{"formula": "Cr4 F11 O1", "sg": "P2", "xc": "r2SCAN+U", "modulus of elasticity in shear [GPa]": 50.9, "Young's modulus E [GPa]": 114, "Poisson's ratio σ": 0.12, "density ρ [g/cm³]": 3.93, "bulk modulus [GPa]": 45.6, "Ranganathan–Ostoja-Starzewski anisotropy index": 2.6}
{"formula": "calcium platinum copper nitride (Ca2PtCuN)", "sg": "P4/mmm", "xc": "DFT (r2SCAN)", "first-neighbor distance r(Cu–N) [Å]": 1.84, "first-neighbor distance r(Ca–N) [Å]": 2.45, "first-neighbor distance r(Ca–Pt) [Å]": 3.06}